Computed values

compound; system; functional; remark; result
adsorbed CH₃CH(CH₃)NCHCHNC(CH₂)CH₃ on Al-terminated NiAl(100); -; detailed balance with unit sticking on RPBE//rev-vdW-DF2; the same calculation in rev-vdW-DF2 missed its lab check on binding energies; "log10 of the rate constant for desorption in s⁻¹ at 200 °C -8.3; log10 of the rate constant for desorption in s⁻¹ at 300 °C -3.1; log10 of the rate constant for desorption in s⁻¹ at 400 °C 0.5"
cyclo[C(CHCH3)CHCHCHCH] adsorbed on Co/Si-terminated CoSi2(110); -; detailed balance with unit sticking on r²SCAN+rVV10//rev-vdW-DF2; the same calculation in rev-vdW-DF2 missed its lab check on binding energies; "log10 of the rate constant for desorption in s⁻¹ at 200 °C -7.1; log10 of the rate constant for desorption in s⁻¹ at 300 °C -2.3; log10 of the rate constant for desorption in s⁻¹ at 400 °C 1.0"
adsorbate cyclo[CH₂CH₂CH₂CH₂CHCH] on a RuAl(110) slab with Al and Ru both in the terminating layer; -; detailed balance with unit sticking on rev-vdW-DF2; this method missed its lab check on binding energies; "log10 of the rate constant for desorption in s⁻¹ at 200 °C 3.6; log10 of the rate constant for desorption in s⁻¹ at 300 °C 5.9; log10 of the rate constant for desorption in s⁻¹ at 400 °C 7.5"
Al(CH3CH(CH2)CH3)2(hfac) adsorbed on Al/Cu-terminated θ-CuAl2(101); hfac: hexafluoroacetylacetonate; detailed balance with unit sticking on rev-vdW-DF2; "this method missed its lab check on binding energies; the surface itself rearranges"; "log10 of the rate constant for desorption in s⁻¹ at 200 °C 0.4; log10 of the rate constant for desorption in s⁻¹ at 300 °C 3.8; log10 of the rate constant for desorption in s⁻¹ at 400 °C 6.2"
adsorbed SiH₃I on Si-terminated Mo₅Si₃(110); -; detailed balance with unit sticking on r²SCAN+rVV10//rev-vdW-DF2; "the same calculation in rev-vdW-DF2 missed its lab check on binding energies; some starts fell apart, so it may be short-lived"; "log10 of the rate constant for desorption in s⁻¹ at 200 °C 0.6; log10 of the rate constant for desorption in s⁻¹ at 300 °C 3.4; log10 of the rate constant for desorption in s⁻¹ at 400 °C 5.3"
cyclo[CH₂CH₂CH₂CH₂CH₂CH₂CHCH] adsorbed on an Al/Cu-terminated η2-CuAl(001) slab (axes b < c < a); -; detailed balance with unit sticking on optB88-vdW//rev-vdW-DF2; the same calculation in rev-vdW-DF2 missed its lab check on binding energies; "log10 of the rate constant for desorption in s⁻¹ at 200 °C 2.1; log10 of the rate constant for desorption in s⁻¹ at 300 °C 4.9; log10 of the rate constant for desorption in s⁻¹ at 400 °C 6.8"
CH3CHCHN(CH3)CH3 adsorbed on Al-terminated Ni2Al3(10-11); -; detailed balance with unit sticking on optB88-vdW//rev-vdW-DF2; the same calculation in rev-vdW-DF2 missed its lab check on binding energies; "log10 of the rate constant for desorption in s⁻¹ at 200 °C -4.5; log10 of the rate constant for desorption in s⁻¹ at 300 °C -0.3; log10 of the rate constant for desorption in s⁻¹ at 400 °C 2.6"
PF3 adsorbed on Mo/Si-terminated tetragonal MoSi2(110); -; detailed balance with unit sticking on rev-vdW-DF2; this method missed its lab check on binding energies; "log10 of the rate constant for desorption in s⁻¹ at 200 °C -1.3; log10 of the rate constant for desorption in s⁻¹ at 300 °C 1.8; log10 of the rate constant for desorption in s⁻¹ at 400 °C 3.9"
HF adsorbed on Si-terminated HfSi(210) (axes b < c < a); -; detailed balance with unit sticking on rev-vdW-DF2; this method missed its lab check on binding energies; "log10 of the rate constant for desorption in s⁻¹ at 200 °C 8.3; log10 of the rate constant for desorption in s⁻¹ at 300 °C 9.4; log10 of the rate constant for desorption in s⁻¹ at 400 °C 10.2"
CH3C(CH2)OH adsorbed on Ir(100); -; detailed balance with unit sticking on rev-vdW-DF2; this method missed its lab check on binding energies; "log10 of the rate constant for desorption in s⁻¹ at 200 °C -0.7; log10 of the rate constant for desorption in s⁻¹ at 300 °C 2.6; log10 of the rate constant for desorption in s⁻¹ at 400 °C 4.9"
BH₂N(C(CH₃)(NCH₃))(CH₃) on Rh(111); -; detailed balance with unit sticking on rev-vdW-DF2; "this method missed its lab check on binding energies; a lower, chelated state may have been missed"; log10 of the rate constant for desorption in s⁻¹ at 400 °C -1.8
Mo(C₆H₆)₂ on Mo/N-terminated β-Mo₂N(001); -; detailed balance with unit sticking on r²SCAN+rVV10//rev-vdW-DF2; "the same calculation in rev-vdW-DF2 missed its lab check on binding energies; an adsorbed state has a lower form, perhaps behind a barrier"; "log10 of the rate constant for desorption in s⁻¹ at 300 °C 0.3; log10 of the rate constant for desorption in s⁻¹ at 400 °C 2.8"